First-principles data

r2SCAN+rVV10 gives a free-standing (-111) film of 6 cation layers cut from monoclinic (P21/c) HfO2 (bare, doped with 2 Lu for Hf and 1 O vacancy per 44 Å² cell, dopants in the outermost cation layer) (remark: not checked against measurements) a mean effective coordination number of Lu of 5.4, a mean bond length of Lu of 2.201 Å, a mean Bader charge of Lu of 2.13 e, a shortest distance from Lu to Lu of 3.43 Å, a shortest distance from Lu to O vacancy of 2.18 Å and a mean change in the bond vectors far from the dopants of 0.01 Å.